First-principles data

HSE06 ΔSCF on r2SCAN geometries predicts that Sc_Al–Ti_Al in AlN (charge +1, atom: Sc with 4 N at 2.03 to 2.08 Å, part of the defect) (remark: such values missed their lab check, which had only other elements) has a Sc 2p core-level shift with respect to Sc_Al in the 0 charge state of 0.62 eV.
PBEsol ΔSCF on r2SCAN geometries predicts that Sc_Hf–Vac_O in monoclinic HfO2 (No. 14) (charge +1, on the O site with 3 Hf at 2.04 to 2.14 Å, atom: Sc with 6 O at 2.05 to 2.24 Å, part of the defect) (remark: such values missed their lab check, which had only other elements) has a Sc 2p core-level shift with respect to Sc_Hf in the -1 charge state of 0.51 eV.
HSE06 ΔSCF on r2SCAN geometries predicts that Sc_Si–F_i in 4H-SiC (4H polytype, charge 0, on the C site with 4 Si at 1.89 Å and the Si site with 4 C at 1.88 to 1.89 Å, atom: Sc with 1 F at 1.87 Å, 4 C at 2.08 to 2.20 Å and 3 Si at 2.58 to 2.59 Å, part of the defect) (remark: such values missed their lab check, which had only other elements) has a Sc 2p core-level shift with respect to Sc_Si in the -1 charge state of 0.07 eV.